free-standing (010) slab of polar orthorhombic (Pca21) HfO2 with 6 cation layers, polar axis c, with 2 × (O replaced by NH) on each face per 26 Å² cell / one-shot HSE06 on r2SCAN+rVV10 orbitals and geometries (remark: this method missed its lab check; sensitive to the arrangement of H; the k-mesh can miss a band edge) / ionization energy from the bulk VBM averaged over both surfaces 6.72 eV
vacuum-separated Hf0.5Zr0.5O2 (011) slab containing 7 cation planes and constructed from the antipolar orthorhombic structure (space group Pbca), indexed on a 10.0 × 5.2 × 5.1 Å cell, Hf and Zr in alternate planes, bare / r2SCAN+rVV10 (remark: not checked against measurements; the k-mesh can miss a band edge) / higher of the two faces' vacuum levels minus the valence band edge energy 6.68 eV / ionisation energy on the lower-vacuum-level side 6.65 eV / E_vac − E_CBM at the surface with the higher vacuum level 2.42 eV / χ (surface with lower E_vac) 2.38 eV / calculated E_g (counting any surface states) 4.3 eV
free-standing (100) slab of polar orthorhombic (Pca21) ZrO2 with 7 cation layers, polar axis c, bare / one-shot HSE06 on r2SCAN+rVV10 orbitals and geometries (remark: not checked against measurements; the k-mesh can miss a band edge) / ionization energy averaged over both surfaces 8.34 eV / electron affinity averaged over both surfaces 3.12 eV / calculated E_g (counting any surface states) 5.2 eV